Ir5 V1 (space group Cmmm), (1 0 0) face, 3.8 Å thick layer; r2SCAN+SOC (remark: doubtful: it includes the strain energy of another functional's geometry); γ_surf 3.24 J/m2
NaMnSi2O6 (space group C2/c), Sn substituting for Mn, 1 in 4; r2SCAN+rVV10; calculated energy of the lowest unoccupied state relative to the highest occupied state 0.415 eV
Bi1 P1 Sn1 Zn1 (space group Cc); DFT-PBEsol; θD from the mean sound velocity 221.8 K
Sr2Pb (space group Pnma); DFT-HSE06; calculated E_gap 0.19 eV
Ag1 Sr2 (space group I4/mcm); v2-sregTM; DOS within ~0.2 eV of EF 0.869 states/eV per atom
Mg3Y3PtPd2 (space group P31m), neutral Pt-on-Y antisite, 54-atom cell, from the pure elements; MS1 (remark: doubtful: it includes the strain energy of another functional's geometry); defect formation enthalpy ΔHf 1.37 eV
Fe1 Ir2 W1 (space group P4/mmm); DFT-PBEsol; a-axis lattice constant 3.771 angstrom; c-axis lattice parameter 3.776 angstrom
Cs3Ag2Cl3Br2 (space group Fmmm), Se substituting for Cl (next to 6 Cs), 1 in 9; DFT-r2SCAN (remark: doubtful); maximum site-projected spin moment 0.875 μB
Ag1 Ca1 Pt4 (space group F-43m), In substituting for Ag, on 1 of 8 sublattice sites; DFT-HSE06 (remark: doubtful); DOS within ~0.4 eV of EF 0.337 states/eV per atom
PdAg3 (space group Pmmn), (100) surface, 4.7 Å film; BLYP; DOS within ~0.2 eV of EF 0.381 states/eV per atom
Ba3SrTa2O9 (space group P-3m1), S substituting for O (6-fold site), 1 in 27; DFT-HSE06 (remark: doubtful: it includes the strain energy of another functional's geometry); substitutional energy 2.65 eV
Ta2 Ti1 (space group I4/mmm), Hf substituting for Ta, on 1 of 18 sublattice sites; r2SCAN+SOC; DOS within ~0.4 eV of EF 1.488 states/eV per atom
La3 Zn2 (space group I4/mmm), (0 0 1) face, 9.5 Å thick layer; vdW-DF3-opt2; γ_surf 0.82 J/m2
BaPt2AsSb (space group P21/m), (010) surface, 6.9 Å film; DFT-PBEsol (remark: doubtful: the cell's symmetry or starting geometry may have kept it from a lower structure); workfunction 3.70 eV
Sc3Ti2N4 (space group C2/m); DFT-r2SCAN; a-axis lattice constant 5.367 angstrom; unit-cell parameter b 3.099 angstrom; c-axis lattice parameter 12.90 angstrom; mass density 4.478 g/cc; average nearest-neighbour interatomic distance 2.163 angstrom; average distance from Ti to its 6 nearest neighbors 2.155 angstrom
Y3AgCu2 (space group P4/mmm), (110) surface, 4.9 Å film; DFT-r2SCAN; DOS within ~0.2 eV of EF 0.999 states/eV per atom
KNaLaNbO5 (space group P4/nmm), Mo substituting for Nb, 1 in 4; DFT-r2SCAN; a-axis lattice constant 5.794 angstrom; c-axis lattice parameter 8.248 angstrom; average distance from the dopant site to its 5 nearest neighbors 1.920 angstrom; volume change per atom -0.347 %
ordered Ta0.5Nb0.5Mo (space group Cmm2), (0 1 0) face, 9.2 Å thick layer; DFT (LDA) (remark: doubtful: it includes the strain energy of another functional's geometry); γ_surf 2.85 J/m2
Al1 Ga2 Li3 O6 (space group C2/m); DFT-PBEsol; calculated E_gap 4.46 eV
Ga1 Hf1 S1 (space group P4/nmm), neutral Hf vacancy, 24-atom simulation cell, with respect to the elemental phases; DFT-r2SCAN; defect formation enthalpy ΔHf 3.90 eV
C4 Nb1 Si1 Ti2 (space group P3m1), (11-20) face, 4.9 Å thick layer; DFT-PBEsol; DOS within ~0.2 eV of EF 0.219 states/eV per atom
thortveitite-type indium digermanate (space group C2/m), Mn substituting for Ge, on 1 of 6 sublattice sites; DFT-HSE06; a-axis lattice constant 6.574 angstrom; unit-cell parameter b 8.863 angstrom; c-axis lattice parameter 5.002 angstrom; average distance from the dopant site to its 4 nearest neighbors 1.787 angstrom; volume change per atom 0.057 %
Cu1 S1 Te1 Y1 (space group P21/c), (0 1 0) face, 7.4 Å thick layer; DFT-PBEsol; VBM depth below vacuum 5.08 eV
Ag1 Au3 Sr2 (space group Cm); MACE-MPA-0 (machine-learned potential); V/N 25.7 Å³/atom
SbP (space group P-1), sheet, 2 layers; r2SCAN+D3(BJ); average nearest-neighbour interatomic distance 2.390 angstrom; distance between the outermost atomic planes 8.145 angstrom; average layer spacing d_avg 5.423 angstrom
Ca1 La1 P1 Te1 (space group R3m), (11-20) face, 10.8 Å thick layer; HSE12; calculated E_gap 1.51 eV
SnHgS2 (space group P-1), (010) surface, 10.4 Å film; r2SCAN-L (remark: doubtful: it includes the strain energy of another functional's geometry); γ_surf 0.28 J/m2
paraguanajuatite (bismuth triselenide), Co substituting for Bi, on 1 of 14 sublattice sites; rVV10; substitutional energy 1.54 eV
Au5 Mg2 Pd5 (space group C2/m); SevenNet-l3i5 (machine-learned potential); compression modulus 128 GPa
Au1 Ba1 Pd2 (space group R-3m); PET-OMAD-S (machine-learned potential); formation energy per atom -0.45 eV/atom
Co1 Nb1 Si1 (space group P4/nmm); DFT-r2SCAN; V/N 13.4 Å³/atom
O7 Sc2 Zr2 (space group C2/m), (1 1 0) face, 10.6 Å thick layer; r2SCAN+rVV10; VBM depth below vacuum 7.08 eV